DFT results

Within PBEsol, the orthorhombic SnCuAg$_{2}$ (100) surface (Pmn2$_{1}$, no. 31) (film thickness 9.2 Å) is found to have a density of states within about 0.2 eV of the Fermi energy of 0.249 states/eV per atom.
A (111) thin film of Ni (thickness t ≈ 14 Å) was studied in PBEsol, where its density of states within about 0.2 eV of the Fermi energy equals 1.647 states/eV per atom, its spin polarisation in the vicinity of the Fermi level equals -79.05 % and its maximum local spin moment equals 0.679 μB.